Computed values

PBEsol gives BaS2O (Aea2, #41) a hole mass (harmonic mean over directions) of 1.092 m_e and a highest zone-centre vibration of the computed cell of 645.2 cm⁻¹.
optB88-vdW gives the (11-20) surface of BaAg2Al (R-3m) (11.4 Å film) a density of states within about 0.2 eV of the Fermi level of 0.768 states/eV per atom.